{"formula": "zirconium at the (11-23)[1-100] symmetric tilt grain boundary in hcp ruthenium", "case": "solute swapped for a Ru atom 1.7 Å from the plane of the boundary, one per 0.83 nm² of boundary area", "xc": "DFT-r2SCAN", "remark": "this method missed its lab check", "segregation energy from a substitutional site in bulk Ru (negative if bound) [eV]": -0.60}